Calculated properties

Formula & Space group & System & Theory & Result \\
\hline
In2GaTe2Se & #107 & neutral Se-on-Te antisite (next to 1 Ga and 5 In), simulation box of 30 atoms & r2SCAN meta-GGA & density of electronic states g(E) within roughly 0.4 eV on either side of the Fermi level 0.412 states/eV per atom \\
NbV3O10 & #1 & - & DFT (PBEsol) & hole effective mass m_h* harmonically averaged over directions 2.933 mₑ; E_mix (ref. Nb2O5 and V2O5, both C2/c) 4.952 meV per atom \\
Hf2Pt2S3Se5 & #8 & two-dimensional crystal, 1L & sX-LDA & calculated minimum direct energy gap 1.148 eV \\
Ti3V2C5 & - & (010) slab, approximately 8 Å thick & DFT (PBEsol) & length of lattice vector a 6.667 Å; length of lattice vector b 9.433 Å; mean nearest-neighbour distance 2.042 Å; thickness excluding van der Waals radii 6.412 Å \\
Sc2Ni2BiSb & #160 & Se dopant on a Sb site, x_Se = 25% & r2SCAN meta-GGA & calculated largest gap near E_F 0.292 eV; calculated HOMO-LUMO gap 0.000 eV \\
Sn3Ge8Si & #8 & - & HSE06 hybrid DFT & calculated HOMO-LUMO gap 0.079 eV \\
HfZrAuAg & #99 & (110) surface plane, 7.3 Å slab & HSEsol & workfunction 4.35 eV \\
Li2MnTeO6 & #5 & (100) surface plane, 9.5 Å slab & DFT (PBEsol) & ionization potential (IP) 6.09 eV \\
InAl2NAs2 & - & (11-20) slab, film thickness ~8 Å, plane indexed on the ordered lattice, Sb replacing the outermost As atoms & DFT (PBEsol) & mean nearest-neighbour distance 2.203 Å; thickness excluding van der Waals radii 7.262 Å; first-neighbor distance from a substitutional site to the film's host atoms 2.599 Å \\
Fe3PtN & R-3m & P substituting for N, 1 in 7 & HISS & total magnetization of the cell 66.11 μB; largest atomic spin magnetic moment 3.132 μB \\
Co5Ge & #65 & - & r2SCAN+rVV10 & density of electronic states g(E) within roughly 0.4 eV on either side of the Fermi level 0.703 states/eV per atom; DOS spin polarization near E_F -54.32 %; largest atomic spin magnetic moment 1.813 μB \\
LuAg4 & I4/m & (110) surface, 9.4 Å film & BEEF-vdW & workfunction 4.41 eV \\